## Fe<sub>5</sub>Si<sub>3</sub> [P6<sub>3</sub>/mcm, hexagonal], Li substitutional on Fe (8-fold site), 10% Li substitution
DFT-PBEsol results
mean density of states in a window of roughly ±0.4 eV centred on E<sub>F</sub>: 0.807 states/eV per atom
spin polarization near the Fermi level: -20.98 %
net μ<sub>spin</sub> per cell: 10.94 μ_B
maximum atom-resolved spin moment: 1.501 μ_B

## W2MoAl [P42/mmc], Cd substituting for Al, 1 in 8
HISS results
mean density of states in a window of roughly ±0.4 eV centred on E<sub>F</sub>: 0.295 states/eV per atom

## Ti<sub>2</sub>TaSb [P4<sub>2</sub>/mmc, tetragonal], Nb substitutional on Ta, 1/8 substitution
r²SCAN+SOC results
mean density of states in a window of roughly ±0.4 eV centred on E<sub>F</sub>: 1.207 states/eV per atom

## FePt<sub>3</sub> [P6<sub>3</sub>/mmc, hexagonal], neutral H at an interstitial site, periodic cell with 24 atoms
vdW-DF2 results
mean density of states in a window of roughly ±0.4 eV centred on E<sub>F</sub>: 1.069 states/eV per atom
spin polarization near the Fermi level: -33.73 %
net μ<sub>spin</sub> per cell: 25 μ_B
maximum atom-resolved spin moment: 3.016 μ_B

## MoSi2-type Au<sub>2</sub>Al [I4/mmm, tetragonal], Ga substitutional on Al, 1/16 substitution
r²SCAN+SOC results
mean density of states in a window of roughly ±0.4 eV centred on E<sub>F</sub>: 0.237 states/eV per atom

## Cu<sub>2</sub>Al<sub>3</sub> [P-3m1, trigonal], vanadium substitutional on Al (11-fold site), 1/18 substitution
optB86b-vdW results
mean density of states in a window of roughly ±0.4 eV centred on E<sub>F</sub>: 0.329 states/eV per atom
spin polarization near the Fermi level: 3.60 %
net μ<sub>spin</sub> per cell: 2.217 μ_B
maximum atom-resolved spin moment: 1.863 μ_B

## TaNb<sub>2</sub>N<sub>3</sub> [Imm2, orthorhombic], vanadium substitutional on Nb (site 2 of 2), 1/8 substitution
DFT-HSE06 results
mean density of states in a window of roughly ±0.4 eV centred on E<sub>F</sub>: 0.040 states/eV per atom

## SrMgAg<sub>2</sub>Zn [C2, monoclinic]
DFT-PBEsol results
mean density of states in a window of roughly ±0.4 eV centred on E<sub>F</sub>: 0.497 states/eV per atom